{"compound": "the aqueous oxidation of the Si-H bond of SiH(SiH3)2-H (a cluster model of silicon) by H2O2", "system": "1 further explicit water, etchant at 1 mol/L, multistep oxidation", "method": "r2SCAN-D4/SMD//B3LYP-D4", "remark": "this method missed its lab check; the change with temperature is unreliable", "log10 of the Eyring rate per bond in s⁻¹ (80 °C, 1 mol/L of etchant)": -8.6}
{"compound": "H3PO4/H3O⁺ pathway for Si–N cleavage of the SiO_xN_y model cluster Si(OSiH3)3-NHSiH3 in water", "system": "3 further explicit waters, etchant at 1 mol/L, its parts already together, associative path", "method": "LC-ωPBE-D3(BJ)/SMD//B3LYP-D4", "remark": "this method missed its lab check; the change with temperature is unreliable; ωB97M-V's Si-N barriers are far below those from measured etch rates", "log10 of the Eyring rate per bond in s⁻¹ (80 °C, 1 mol/L of preassociated etchant)": 5.9, "log10 of the Eyring rate per bond in s⁻¹ (160 °C, 1 mol/L of preassociated etchant)": 5.2}
{"compound": "solution-phase (water) hydrolytic cleavage of Ge-H in cluster Ge(SiH3)3-H representing SiGe, under acid with H3O⁺", "system": "3 further explicit waters, etchant at 1 mol/L, direct path with no adduct", "method": "r2SCAN-D4/SMD//B3LYP-D4", "remark": "this method missed its lab check; the change with temperature is unreliable; ωB97M-V's barriers for Ge and SiGe are far above those from measured etch rates", "log10 of the Eyring rate per bond in s⁻¹ (80 °C, 1 mol/L of etchant)": -9.5, "log10 of the Eyring rate per bond in s⁻¹ (160 °C, 1 mol/L of etchant)": -6.9}
{"compound": "HF-mediated splitting of the Ti–O bond in the TiF3-OSi(OH)3 cluster model of titanium silicate in aqueous media", "system": "3 further explicit waters, etchant at 1 mol/L, a path on which the metal first binds the new group", "method": "LC-ωPBE-D3(BJ)/SMD//B3LYP-D4", "remark": "this method missed its lab check; the change with temperature is unreliable; the metal has fewer neighbors than in many solids, so may react far more easily than its film; the metal may hold too few waters; ωB97M-V's barriers on metals are below measured ones; forms with a further bridge, which can be much lower, were left out", "log10 of the Eyring rate per bond in s⁻¹ (80 °C, 1 mol/L of etchant)": 7.2}
{"compound": "the aqueous cleavage of the Si-O bond of Si(OH)3-OSi(OH)2F (a cluster model of SiO2) by water (helped by H3PO4)", "system": "3 further explicit waters, etchant at 1 mol/L, associative path", "method": "r2SCAN-D4/SMD//B3LYP-D4", "remark": "this method missed its lab check; the change with temperature is unreliable", "log10 of the Eyring rate per bond in s⁻¹ (80 °C, 1 mol/L of etchant)": 3.1, "log10 of the Eyring rate per bond in s⁻¹ (160 °C, 1 mol/L of etchant)": 2.7}
{"compound": "the aqueous cleavage of the Si-Si bond of SiH3-SiH3 (a cluster model of silicon) by HF2⁻", "system": "2 further explicit waters, etchant at 1 mol/L, associative path", "method": "ωB97M-V/C-PCM//B3LYP-D4", "remark": "this method missed its lab check; the change with temperature is unreliable", "log10 of the Eyring rate per bond in s⁻¹ (80 °C, 1 mol/L of etchant)": -2.3}
{"compound": "rupture of the silicon–oxygen bond of the low-k organosilicate model compound Si(OSiH3)(CH3)2-OSiH3 by the H2PO4⁻ anion in an aqueous medium", "system": "3 further explicit waters, etchant at 1 mol/L, associative path", "method": "PBE0-D3(BJ)/SMD//B3LYP-D4", "remark": "this method missed its lab check; the change with temperature is unreliable", "log10 of the Eyring rate per bond in s⁻¹ (80 °C, 1 mol/L of etchant)": -1.2, "log10 of the Eyring rate per bond in s⁻¹ (160 °C, 1 mol/L of etchant)": -0.5}
{"compound": "the aqueous cleavage of the Si-O bond of Si(OSiH3)2Cl-OSiH3 (a cluster model of SiO2) by water (helped by H3PO4)", "system": "3 further explicit waters, etchant at 1 mol/L, associative path", "method": "PBE0-D3(BJ)/SMD//B3LYP-D4", "remark": "this method missed its lab check; the change with temperature is unreliable; a structure keeps a stray imaginary mode", "log10 of the Eyring rate per bond in s⁻¹ (80 °C, 1 mol/L of etchant)": 1.3, "log10 of the Eyring rate per bond in s⁻¹ (160 °C, 1 mol/L of etchant)": 1.4}